First-principles data

Formula & Method & Remark & Result \\
\hline
Σ89 (850)[001] symmetric tilt grain boundary in fcc Al & r²SCAN & this method missed its lab check & grain-boundary energy γ$_{GB}$ 0.631 J m⁻²; area-normalized excess volume 0.43 Å \\
Σ19 (331)[1-10] symmetric tilt grain boundary in rock-salt HfN & RPBE & not checked against measurements & grain-boundary energy, γ$_{GB}$ 1.679 J m⁻² \\
Σ13 (431)[-111] symmetric tilt grain boundary in rock-salt TiN & r²SCAN & not checked against measurements & grain-boundary energy γ$_{GB}$ 2.48 J m⁻²; area-normalized excess volume 0.54 Å \\
Σ51 (117)[1-10] symmetric tilt grain boundary in bcc W & RPBE & the same calculation in r2SCAN missed its lab check & grain-boundary energy, γ$_{GB}$ 2.407 J m⁻² \\
(0 1 -1)/(-5 8 -3) asymmetric tilt boundary of fcc copper with a 38.2° rotation around the common [111] axis & GGA-PBEsol & not checked against measurements & grain-boundary energy γ$_{GB}$ 1.02 J m⁻² \\
the Σ89 (13 3 0)[001] symmetric tilt grain boundary in bcc Mo & GGA-PBEsol & the same calculation in r2SCAN missed its lab check & grain-boundary energy, γ$_{GB}$ 2.049 J m⁻² \\
symmetric tilt grain boundary (104)[010] of C11b-type WSi$_{2}$ & r²SCAN & not checked against measurements & grain-boundary energy γ$_{GB}$ 1.869 J m⁻²; area-normalized excess volume 0.22 Å \\
Σ13 (320)[001] symmetric tilt grain boundary in rutile TiO2 & HSE06 & not checked against measurements; may depend on the cell's size & grain-boundary energy, γ$_{GB}$ 0.996 J m⁻² \\
asymmetric 92° grain boundary (1 1 1)/(-1 5 -4) in C49 ZrSi2 & GGA-PBEsol & not checked against measurements; a lower structure may exist & grain-boundary energy γ$_{GB}$ 1.32 J m⁻² \\
Σ15 (5-12)[11-2] symmetric tilt grain boundary in fcc Rh & GGA-PBEsol & the same calculation in r2SCAN missed its lab check & grain-boundary energy, γ$_{GB}$ 1.694 J m⁻² \\
(40-45) twin–matrix interface in TaN (structure type WC) & r²SCAN & not checked against measurements; a lower structure may exist & grain-boundary energy γ$_{GB}$ 2.479 J m⁻²; area-normalized excess volume 0.50 Å \\
(774)[1-10] symmetric tilt CSL boundary (Σ = 57) in BCC Nb & RPBE & the same calculation in r2SCAN missed its lab check & grain-boundary energy, γ$_{GB}$ 1.192 J m⁻² \\
Σ29 (730)[001] symmetric tilt grain boundary in bcc Fe & GGA-PBEsol & the same calculation in r2SCAN missed its lab check; the boundary has opposed moments & grain-boundary energy, γ$_{GB}$ 2.078 J m⁻² \\
Σ5 (430)/(100)[001] asymmetric tilt grain boundary in CsCl-type NiAl & r²SCAN & not checked against measurements & grain-boundary energy γ$_{GB}$ 1.351 J m⁻²; area-normalized excess volume 0.43 Å \\
the Σ3 (55-1)/(117)[1-10] asymmetric tilt grain boundary in fluorite NiSi2 & RPBE & not checked against measurements & grain-boundary energy, γ$_{GB}$ 0.668 J m⁻² \\
103° (2 -1 2)/(1 3 -4) asymmetric grain boundary in MnP-type RhSi & RPBE & not checked against measurements & grain-boundary energy γ$_{GB}$ 1.05 J m⁻² \\
symmetric Σ51 (117) [1-10] tilt boundary in fcc gold & RPBE & the same calculation in r2SCAN missed its lab check & grain-boundary energy, γ$_{GB}$ 0.287 J m⁻² \\
the Σ13 (510)[001] symmetric tilt grain boundary in diamond-cubic C & HSE06 & not checked against measurements; a lower structure may exist & grain-boundary energy, γ$_{GB}$ 4.209 J m⁻² \\
asymmetric 46.4° grain boundary (12 -11 5)/(16 -3 -5) (Σ29) in CsCl-type RhAl & GGA-PBEsol & not checked against measurements & grain-boundary energy γ$_{GB}$ 1.61 J m⁻² \\
Σ3 (111)[1-10] symmetric tilt grain boundary in CsCl-type RuAl & RPBE & not checked against measurements & grain-boundary energy, γ$_{GB}$ 1.362 J m⁻² \\
asymmetric 61.9° grain boundary (1 -5 5)/(-7 -1 1) (Σ17) in fluorite PtAl2 & GGA-PBEsol & not checked against measurements; may depend on the cell's size & grain-boundary energy γ$_{GB}$ 0.63 J m⁻² \\
C11b MoSi$_{2}$ (1 -1 0)/(5 -1 -12) 70° asymmetric grain boundary & r²SCAN & not checked against measurements & grain-boundary energy γ$_{GB}$ 1.78 J m⁻² \\
the Σ9 (221)[1-10] symmetric tilt grain boundary in rock-salt TaC & RPBE & not checked against measurements & grain-boundary energy, γ$_{GB}$ 2.191 J m⁻² \\
the asymmetric 48° grain boundary (-1 1 0 2)/(-1 1 0 0) in hcp Ru & r²SCAN & not checked against measurements & grain-boundary energy γ$_{GB}$ 1.52 J m⁻² \\
asymmetric (-8 -3 1)/(4 1 1) grain boundary with 52° misorientation in θ-CuAl$_{2}$ & GGA-PBEsol & not checked against measurements & grain-boundary energy γ$_{GB}$ 0.59 J m⁻² \\
the Σ3 (112)[1-10] symmetric tilt grain boundary in fcc Ag & GGA-PBEsol & the same calculation in r2SCAN missed its lab check; a lower structure may exist; may depend on the cell's size & grain-boundary energy, γ$_{GB}$ 0.437 J m⁻² \\
Σ17 (410)[001] symmetric tilt grain boundary in fluorite CoSi2 & r²SCAN & not checked against measurements; a lower structure may exist & grain-boundary energy γ$_{GB}$ 1.229 J m⁻²; area-normalized excess volume 0.21 Å \\
the Σ41 (540)[001] symmetric tilt grain boundary in fcc Ir & GGA-PBEsol & the same calculation in r2SCAN missed its lab check & grain-boundary energy, γ$_{GB}$ 1.714 J m⁻² \\
Σ51 (551)[1-10] symmetric tilt grain boundary in diamond-cubic Si & HSE06 & not checked against measurements & grain-boundary energy, γ$_{GB}$ 0.496 J m⁻² \\
the asymmetric 60° grain boundary (0 -1 3)/(3 -2 3) in D023 Al3Zr & RPBE & not checked against measurements & grain-boundary energy γ$_{GB}$ 0.98 J m⁻² \\
asymmetric 43.2° grain boundary (5 -8 4)/(-10 -2 1) (Σ35) in fluorite AuAl2 & GGA-PBEsol & not checked against measurements & grain-boundary energy γ$_{GB}$ 0.93 J m⁻² \\
Σ3 (11-1)/(-1-15)[1-10] asymmetric tilt grain boundary in rock-salt TiC & r²SCAN & not checked against measurements & grain-boundary energy γ$_{GB}$ 2.398 J m⁻²; area-normalized excess volume 0.23 Å \\